diamond cubic Si, pair made of N on a lattice site and a Si vacancy, charge 0, spin 1/2, about Cs symmetry, nucleus: Si with 4 Si at 2.36 Å, 3.8 Å from the atom with the most spin by DFT-HSE06 -> net spin on the atom (in its Voronoi cell) 0.036 electrons, net s spin on the atom (in its PAW sphere) 0.003 electrons, net p spin on the atom (in its PAW sphere) 0.013 electrons, net d spin on the atom (in its PAW sphere) 0.001 electrons
3C-SiC [F-43m], vacancy of Si, 3C polytype, charge +1, spin 1/2, about C2v symmetry, nucleus: Si with 4 C at 1.87 to 1.90 Å, 3.72 Å from the atom with the most spin, mean of 2 alike by DD-PBE0 on HSE06 geometries (remark: a lower, rearranged state exists; the state is in doubt; may be spin-contaminated) -> net spin on the atom (in its Voronoi cell) -0.002 electrons
β-Si₃N₄, As dopant on a Si site, charge 0, spin 1/2, about Cs symmetry, nucleus: Si with 4 N at 1.72 to 1.74 Å, 5.87 Å from the atom with the most spin, mean of 2 alike by DD-PBE0 on HSE06 geometries (remark: this charge is never the stable one) -> net spin on the atom (in its Voronoi cell) 0.004 electrons
ferroelectric orthorhombic HfO₂, missing Hf atom, charge -1, spin 1/2, about C1 symmetry, nucleus: Hf with 7 O at 1.98 to 2.27 Å, 4.59 Å from the atom with the most spin by r2SCAN on HSE06 geometries (remark: the state is in doubt; the electron may be partly the host's own) -> net spin on the atom (in its Voronoi cell) 0.000 electrons